DFT results

Compound	Space group	Theory	Result
GeOsS	Pmn21	DFT (r2SCAN)	E$_{form}$ -0.31 eV per atom
CuInTiS$_3$	P2$_1$/m, monoclinic	DFT (r2SCAN)	C$_{44}$ 29.1 GPa; C$_{55}$ 24.3 GPa; C$_{66}$ 23.6 GPa; C$_{15}$ 0.3 GPa; C$_{25}$ 6.4 GPa; C$_{35}$ 21.0 GPa
angelellite (Fe$_4$O$_3$(AsO$_4$)$_2$)	P-1, triclinic	r2SCAN+U	average Bader volume of Fe 7.8 Å^3; average Bader volume of As 7.5 Å^3; average Bader volume of O 13.1 Å^3
Hf$_2$NbZn$_2$	C2/m, monoclinic	DFT (r2SCAN)	principal EFG component V$_{zz}$ at the Hf site -11.4 ×10²¹ V/m²; η of the EFG at Hf 0.40; Hf quadrupolar coupling constant C$_Q$ (absolute value) 930 MHz; frequency of the uppermost Hf NQR line 196 MHz; principal EFG component V$_{zz}$ at the Nb site -11.2 ×10²¹ V/m²; η of the EFG at Nb 0.14
Cu$_2$Ag$_7$	I4/mmm, tetragonal	DFT (r2SCAN)	maximum ρλ over the transport axes 9.07 ×10⁻¹⁶ Ω m²
SbS$_2$	C2/m, monoclinic	r2SCAN+rVV10	average partial charge on antimony by Bader partitioning 1.27 e; average partial charge on sulfur by Bader partitioning -0.64 e
Ti4GaC3	P63/mmc	DFT (r2SCAN)	unscreened Drude plasma energy 3.15 eV; smallest principal Drude plasma energy ħω_p 1.63 eV; lowest plasmon energy 12.30 eV; solar absorptance at zero transmittance 47 %; visible transmittance T$_{vis}$ at a film thickness of 10 nm 24 %; width of the energy range where the principal components of Re ε differ in sign 0.00 eV
CaPt$_5$Ga$_2$	Immm, orthorhombic	DFT (r2SCAN)	Ca 3d contribution to N(E$_F$) in states per eV per Ca atom 0.14; Pt 5d contribution to N(E$_F$) in states per eV per Pt atom 0.28; Ga 4s contribution to N(E$_F$) in states per eV per Ga atom 0.065; Ga 4p contribution to N(E$_F$) in states per eV per Ga atom 0.21
La$_2$Cu$_4$GaAl$_3$	P-4m2, tetragonal	DFT (r2SCAN)	unscreened Drude plasma energy 4.71 eV; smallest principal Drude plasma energy ħω_p 4.00 eV; lowest plasmon energy 13.19 eV; localized surface plasmon resonance quality factor −ε$_1$/ε$_2$ at 633 nm 0.17; solar absorptance at zero transmittance 37 %; visible transmittance T$_{vis}$ at a film thickness of 10 nm 32 %
LiRhP	P4/nmm, tetragonal	DFT (r2SCAN)	unscreened Drude plasma energy 4.06 eV; smallest principal Drude plasma energy ħω_p 2.13 eV; lowest plasmon energy 18.94 eV; solar absorptance at zero transmittance 56 %; visible transmittance T$_{vis}$ at a film thickness of 10 nm 40 %; width of the energy range where the principal components of Re ε differ in sign 0.00 eV
Ni$_2$PtZn$_2$	C2/m, monoclinic	DFT (r2SCAN)	real part of the dielectric constant at a wavelength of 633 nm -6.7; optical dielectric constant (imaginary part, 633 nm) 18
ZrTi$_2$PtN	P4/mmm, tetragonal	DFT (r2SCAN)	volume-specific absorption cross-section σ$_{abs}$/V of a small sphere in H₂O (400–700 nm) 16 μm²/μm³; volume-specific absorption cross-section σ$_{abs}$/V of a small sphere in H₂O (700–1350 nm) 5.1 μm²/μm³